{"compound": "In4Au2Pt", "space_group": "P-1", "method": "r²SCAN", "minimum Pt–In interatomic distance [Å]": 2.71, "minimum Au–In interatomic distance [Å]": 2.76}
{"compound": "AlGaRh2Ni2Ti2", "space_group": "P-4m2", "method": "r²SCAN", "minimum Rh–Al interatomic distance [Å]": 2.60, "minimum Ti–Rh interatomic distance [Å]": 2.60, "minimum Ni–Ga interatomic distance [Å]": 2.61, "minimum Ti–Ni interatomic distance [Å]": 2.61}
{"compound": "BaZrB2O6", "space_group": "R-3", "method": "r²SCAN", "minimum B–O interatomic distance [Å]": 1.37, "minimum Zr–O interatomic distance [Å]": 2.09, "minimum Ba–O interatomic distance [Å]": 2.80}
{"compound": "C16H8F4N2S2", "space_group": "P2_1/c", "method": "r²SCAN+rVV10", "minimum C–H interatomic distance [Å]": 1.08, "minimum C–F interatomic distance [Å]": 1.33, "minimum C–N interatomic distance [Å]": 1.33, "smallest carbon–carbon separation d_min [Å]": 1.38, "minimum C–S interatomic distance [Å]": 1.75}
{"compound": "AgPtBr2F4", "space_group": "C2/m", "method": "r²SCAN", "minimum Pt–F interatomic distance [Å]": 1.95, "minimum Ag–F interatomic distance [Å]": 2.37, "minimum Pt–Br interatomic distance [Å]": 2.44}
{"compound": "LiCeSn", "space_group": "P63mc", "method": "r²SCAN", "minimum Li–Sn interatomic distance [Å]": 2.77, "minimum Li–Ce interatomic distance [Å]": 3.21}
{"compound": "Ba3GeSe4", "space_group": "Pm", "method": "r²SCAN+rVV10", "minimum Ge–Se interatomic distance [Å]": 2.58, "minimum Ba–Se interatomic distance [Å]": 3.09}
{"compound": "Au4Zr3", "space_group": "I4/mmm", "method": "r²SCAN", "minimum Zr–Au interatomic distance [Å]": 2.89}
{"compound": "Rb3CmF8", "space_group": "I4/mmm", "method": "r²SCAN", "shortest Cm–F bond length [Å]": 2.20, "minimum Rb–F interatomic distance [Å]": 2.82}
{"compound": "CoBa2Br6", "space_group": "P2_1/c", "method": "r²SCAN+U+rVV10", "minimum Co–Br interatomic distance [Å]": 2.57, "minimum Ba–Br interatomic distance [Å]": 3.24}
{"compound": "BiCsBrF3", "space_group": "C2/m", "method": "r²SCAN", "minimum Bi–F interatomic distance [Å]": 2.09, "minimum Cs–F interatomic distance [Å]": 3.00, "minimum Bi–Br interatomic distance [Å]": 3.03}
{"compound": "AuCu3-type In3Sc", "method": "r²SCAN", "minimum Sc–In interatomic distance [Å]": 3.18}